Task: estimate the r2SCAN result for Se-doped AlAs (F-43m, 6.8×10²⁰ cm⁻³, 3.12% of As sites substituted) (neutral dopant in a -43m configuration, repeated periodically, cell clamped at the dopant-free r2SCAN lattice) (remark: not checked against measurements).
Answer: average first-shell distance around selenium 2.556 Å, displacement of the Se atom from its ideal lattice site 0.00 Å and mean nearest-neighbour distance at the substitution site in the pristine host 2.459 Å

Task: estimate the r2SCAN result for InAlP2:Se (space group P-4m2) with Se substituting 3.12% of P, [Se_P] = 6.8×10²⁰ cm⁻³ (ordered alloy, periodic array of neutral dopants, at the undoped r2SCAN lattice, site symmetry mm2) (remark: not checked against measurements).
Answer: average first-shell distance around selenium 2.627 Å, length of the shortest bond to selenium 2.529 Å, longest first-neighbour distance around the selenium atom 2.725 Å, displacement of the Se atom from its ideal lattice site 0.01 Å and mean nearest-neighbour distance at the substitution site in the pristine host 2.463 Å